{"formula": "gaseous InH(OEt)", "case": "name: ethoxohydridoindium", "xc": "binary-encounter-Bethe (BEB) theory on G0W0 levels//ωB97X-D3(BJ)", "remark": "not checked against measurements", "electron energy at the peak of the ionisation cross section [eV]": 77}
{"formula": "gaseous Si(O)H(OH)", "case": "name: hydrido(hydroxo)oxosilicon", "xc": "binary-encounter-Bethe (BEB) theory on G0W0 levels//ωB97X-D3(BJ)", "remark": "not checked against measurements", "electron energy at the peak of the ionisation cross section [eV]": 84}
{"formula": "gaseous In(EtCp)Me", "case": "name: (ethylcyclopentadienyl)(methyl)indium", "xc": "binary-encounter-Bethe (BEB) theory on G0W0 levels//ωB97X-D3(BJ)", "remark": "not checked against measurements", "electron energy at the peak of the ionisation cross section [eV]": 70}
{"formula": "gaseous AlMe(SiH3)", "case": "name: methyl(silyl)aluminium", "xc": "binary-encounter-Bethe (BEB) theory on G0W0 levels//ωB97X-D3(BJ)", "remark": "not checked against measurements", "electron energy at the peak of the ionisation cross section [eV]": 56}